Calculated properties

According to r2SCAN meta-GGA, Ba2UVS6 (space group Fm-3m) has a uranium site moment of 1.26 μB, a vanadium site moment of 1.56 μB and a sulfur site moment of -0.06 μB.

At the r2SCAN meta-GGA level, Cr3Ga (space group P4/mmm) shows a gallium site moment of -0.06 μB.

At the r2SCAN meta-GGA level, Sc2Mn3Ru (space group C2/m) shows a scandium site moment of -0.22 μB and a ruthenium site moment of 0.10 μB.

At the r2SCAN+U level, Zn3Mn2O7 (space group Cmc21) shows a manganese site moment of 2.67 μB.

At the r2SCAN meta-GGA level, Cd₂F₉NaRb₃ (space group #164) shows a cadmium site moment of 0.12 μB.

According to r2SCAN+rVV10, C₁₄H₃₄CuN₄O₁₈S₂ (space group #2) has a copper site moment of 0.75 μB.

At the r2SCAN meta-GGA level, Fe₃MnZr₄ (space group #123) shows a manganese site moment of 3.55 μB.

According to r2SCAN meta-GGA, CuMnZn₆ (space group #123) has a manganese site moment of 3.58 μB.

According to r2SCAN+rVV10, RbYScBr6 (space group P-31c) has an yttrium site moment of 0.06 μB and a scandium site moment of 0.63 μB.

According to r2SCAN meta-GGA, Fe₆Ni₂Pt (space group #12) has a nickel site moment of 0.82 μB and a platinum site moment of 0.35 μB.

At the r2SCAN meta-GGA level, Fe₄PtRh₃ (space group #51) shows a platinum site moment of 0.48 μB.

At the r2SCAN meta-GGA level, Fe₄Pd₂Rh₃ (space group #12) shows a palladium site moment of 0.39 μB.

At the r2SCAN+rVV10 level, Na2CeSnCl8 (space group P2/m) shows a cerium site moment of 0.80 μB and a tin site moment of 0.17 μB.

According to r2SCAN meta-GGA, Co₅Hf₆Mn (space group #65) has a manganese site moment of 0.26 μB.

At the r2SCAN meta-GGA level, In₂SrY₂ (space group #127) shows an yttrium site moment of 0.14 μB.

At the r2SCAN meta-GGA level, Ni₄PtZn (space group #65) shows a platinum site moment of 0.13 μB and a zinc site moment of -0.03 μB.

According to r2SCAN+U, Na3CoF7 (space group Cm) has a cobalt site moment of 0.84 μB.

According to r2SCAN meta-GGA, Au₂HfMg (space group #123) has a hafnium site moment of 0.34 μB.

According to r2SCAN meta-GGA, Hf₆Rh₅V (space group #59) has a vanadium site moment of 2.13 μB.

At the r2SCAN meta-GGA level, AgNi₂Pt₃ (space group #123) shows a nickel site moment of 1.04 μB.

According to r2SCAN meta-GGA, IrNi₂Pt₂ (space group #166) has a nickel site moment of 1.01 μB, an iridium site moment of 0.62 μB and a platinum site moment of 0.26 μB.

At the r2SCAN meta-GGA level, Co₉MnVW (space group #160) shows a vanadium site moment of -1.51 μB, a tungsten site moment of -0.37 μB and a manganese site moment of 3.47 μB.

At the r2SCAN meta-GGA level, Co₅Ga₄Y₂ (space group #69) shows an yttrium site moment of -0.15 μB and a gallium site moment of -0.04 μB.

At the r2SCAN meta-GGA level, Al₂CoMn (space group #123) shows a manganese site moment of 2.90 μB, a cobalt site moment of -0.93 μB and an aluminum site moment of -0.03 μB.

According to r2SCAN meta-GGA, BaGaMgZn (space group #160) has a barium site moment of 0.08 μB, a zinc site moment of 0.05 μB and a gallium site moment of 0.05 μB.

According to r2SCAN meta-GGA, AuFeNi (space group #44) has an iron site moment of 3.24 μB, a nickel site moment of 0.75 μB and a gold site moment of 0.07 μB.

According to r2SCAN+U, Br₆LaPuRb (space group #163) has a lanthanum site moment of 0.06 μB and a plutonium site moment of 5.53 μB.

At the r2SCAN+U level, K2SrNi(NO2)6 (space group Fm-3) shows a nickel site moment of 1.59 μB and a nitrogen site moment of 0.03 μB.

At the r2SCAN meta-GGA level, B₂Be₂EuO₆ (space group #70) shows a europium site moment of 6.86 μB.

According to r2SCAN meta-GGA, CrMnP (space group #189) has a chromium site moment of 3.14 μB and a manganese site moment of -3.18 μB.

According to r2SCAN meta-GGA, Au₉MnPd₂ (space group #123) has a manganese site moment of 4.38 μB and a palladium site moment of -0.04 μB.

According to r2SCAN meta-GGA, AgPt₂Ti₂ (space group #127) has a titanium site moment of 0.17 μB.